According to HSE06-D3(BJ)//r2SCAN+rVV10 with a ωB97M-V cluster correction, the etch step (*N)2Si(OH)2 + HF(g) → (*N)SiF(OH)2 + *NH (HF breaking the Si-N back bond; once the site has reacted with 1 H2O; the site also has a dative bond to *NH2) on (0001) surface of β-Si3N4 terminated by NH2 (6.0 nm⁻²) and NH (6.0 nm⁻²) (1.50 nm² cell) (remark: r2SCAN+rVV10 missed its lab check on barriers; a higher saddle may lie on the way; a lower path may exist; includes the relief of any strain from the step before; other bonds change too) has a backward barrier of 2.43 eV.
According to r2SCAN, an As dangling bond (back-bonded to two Ga and one In) near the Al2O3/In0.5Ga0.5As(110) interface (1.0 Å into the In0.5Ga0.5As from interface 1, the upper (110) face of In0.5Ga0.5As against Al2O3, total charge 0, reaction: As• + NH3 → As-NH2 + H) (remark: one path at one site in one model; the released atom ends up bonded, not free; an end point may not be fully relaxed; more than one step, with one saddle converged; not checked against measurements) has a backward barrier of 0.85 eV.